Computed values

| Crystal | Symmetry | Case | Method | c-axis lattice thermal conductivity at 300 K (BTE, PBEsol) [W/m-K] | experimental value |
|---|---|---|---|---|---|
| CdInPS | No. 160 | temperature: 300 | DFT-PBEsol | 17.32 | - |
| chalcopyrite copper gallium telluride | - | temperature: 300 | DFT-PBEsol | 12.94 | thermal conductivity = 0.064 W/(cm K), or 6.4 W/(m K) (chalcopyrite) |